{"compound": "CF2C(O)CC(CF3)O adsorbed on the Al/Cu-terminated (001) surface of η2-CuAl, indexed with b < c < a", "method": "rev-vdW-DF2", "Bader net charge Q_ads [e]": -2.50, "adsorption-induced work function change at a coverage of one adsorbate per 1.48 nm² [eV]": 0.79, "top harmonic vibrational frequency of the adsorbed species [cm⁻¹]": 1462}
{"compound": "Cl adsorbed as a single atom on NiSi(111) with Ni/Si termination and 5.2 CH3 units per nm² preadsorbed", "system": "in-plane cell area 1.16 nm²", "method": "rev-vdW-DF2", "Bader net charge Q_ads [e]": -0.61, "ΔΦ (after minus before adsorption) [eV]": 0.18, "top harmonic vibrational frequency of the adsorbed species [cm⁻¹]": 202}